## nickel germanide (NiGe2) in Fm-3m, cubic
r²SCAN+rVV10 results
remark: doubtful
density of states N(E) averaged over approximately EF ± 0.4 eV: 0.302 states/eV per atom

## lithium osmium fluoride (LiOsF6) in R-3, rhombohedral
LAK results
maximum local spin moment: 2.387 Bohr magnetons